First-principles data

Task: estimate the LDA result for PbMg$_{2}$SeTe$_{2}$ (P3m1).
Answer: calculated E$_{g}$^dir 1.580 eV

Task: estimate the PET-OMat-S (machine-learned potential) result for CoMn$_{3}$ (P4/nmm).
Answer: compression modulus 127 GPa

Q: What does evGW@r²SCAN give for Na$_{3}$Ag$_{3}$As$_{2}$ (R-3m)?
A: The E$_{onset}$ (α = 10 μm⁻¹) is 1.515 eV, the reflectivity at 589 nm is 40.65 %, the optical constant n at 589 nm is 3.626, the extinction coefficient k at 589 nm is 1.743, the optical constant n at 193 nm is 1.076 and the extinction coefficient k at 193 nm is 1.603.

Q: What does SevenNet-l3i5 (machine-learned potential) give for Co$_{2}$Ag$_{3}$ (R-3m) (remark: without LO-TO splitting)?
A: The highest optical phonon frequency at Γ is 220 cm-1.

Task: estimate the SevenNet-l3i5 (machine-learned potential) result for Y$_{2}$Pd$_{5}$Si$_{2}$ (P4/mmm).
Answer: cell volume per atom 17.6 Å³ per atom

Task: estimate the PBEsol result for IrNi12Ga3 (P4/mmm).
Answer: heat of formation -0.23 eV atom⁻¹

Task: estimate the PBEsol result for NiAs-type IrSn.
Answer: near-Fermi-level density of states (DOS, window half-width ≈ 0.4 eV) 0.449 states/eV per atom

Task: estimate the BEEF-vdW result for TaVSSe$_{3}$ (P3m1) (remark: doubtful: it includes the strain energy of another functional's geometry).
Answer: heat of formation -0.77 eV atom⁻¹

Q: What does PET-OMat-S (machine-learned potential) give for Sn$_{2}$Te (P6$_{3}$/mmc)?
A: The cell volume per atom is 31.1 Å³ per atom.

Task: estimate the LDA result for C$_{18}$F$_{12}$ (C2/c).
Answer: hole effective mass m$_{h}$* harmonically averaged over directions 5.942 m_e

Q: What does HISS give for Ga$_{5}$Sb$_{2}$AsTe$_{3}$ (Pmm2)?
A: The calculated bandgap energy is 0.69 eV.

Q: What does B1WC give for HfSeTe (I2$_{1}$2$_{1}$2$_{1}$)?
A: The calculated E$_{g}$^dir is 2.507 eV and the median of the energy distribution of optical transitions is 5.152 eV.

Task: estimate the N12 result for SrMg$_{4}$Ag$_{5}$ (P4/mmm) (remark: doubtful).
Answer: near-Fermi-level density of states (DOS, window half-width ≈ 0.2 eV) 0.420 states/eV per atom

Task: estimate the PBEsol result for Hf$_{5}$C$_{4}$N (R-3m).
Answer: near-Fermi-level density of states (DOS, window half-width ≈ 0.2 eV) 0.155 states/eV per atom, shear modulus (VRH average) 198.4 GPa, E$_{VRH}$ 472.2 GPa, single-crystal elastic constant C11 515.6 GPa, single-crystal elastic constant C12 118.4 GPa and single-crystal elastic constant C13 129.9 GPa

Task: estimate the LDA result for Sc$_{2}$TaCo (Imm2) (under biaxial strain of +1% in the (010) plane).
Answer: near-Fermi-level density of states (DOS, window half-width ≈ 0.2 eV) 1.026 states/eV per atom and average band velocity magnitude at E$_{F}$ 2.378 10⁵ m/s

Task: estimate the r2SCAN result for V4Mn (R-3m) (on the lattice of V4W).
Answer: near-Fermi-level density of states (DOS, window half-width ≈ 0.2 eV) 1.247 states/eV per atom

Task: estimate the WC result for B1 YN (shear strain of +1.12% between the [001] and [110] directions).
Answer: E(ε) − E(0) 0.721 meV atom⁻¹ and tangential stress 1.437 GPa

Task: estimate the LDA result for Te$_{2}$O$_{2}$SeS (Pm) (+2% (001) biaxial strain, out-of-plane dimension fixed).
Answer: m$_{e}$* 0.27 m_e

Q: What does r2SCAN give for RhPd3 (Pmmn) (remark: doubtful)?
A: The cell volume per atom is 14.8 Å³ per atom.

Task: estimate the PBEsol result for MgHg$_{3}$Se$_{2}$Te$_{2}$ (Cmm2) (remark: without LO-TO splitting).
Answer: highest optical phonon frequency at Γ 281 cm-1

Task: estimate the PBEsol result for hcp Sn (P63/mmc).
Answer: lattice constant a 3.373 Å, lattice constant c 5.332 Å, D$_{calc}$ 7.505 g cm⁻³ and mean NN distance 3.301 Å
In experiments on Sn (white tin, I41/amd), the density is 7.29 g/cm³ (288 K).

Task: estimate the PBEsol result for SnAg2SbBi2 (Cm).
Answer: near-Fermi-level density of states (DOS, window half-width ≈ 0.2 eV) 0.368 states/eV per atom

Q: What does WC give for LiMnAu2 (Fm-3m) (spins tetrahedral) (remark: doubtful)?
A: The relative total energy (ferromagnetic start = 0) is 27.20 meV per Mn atom.

Q: What does G0W0+BSE give for Ge$_{2}$H$_{6}$O$_{2}$S (Cmcm) (under uniaxial strain of -2.25% in the [010] direction, other dimensions fixed)?
A: The E$_{b}$^exc of the direct-exciton ground state is 1.123 eV, the spectral position of the lowest-energy bright exciton is 4.587 eV and the BSE refractive index at 589 nm is 1.790.